Simulation summary

[r2SCAN] monoclinic Zn3Al2S6 in C2: E_f = -1.11 eV per atom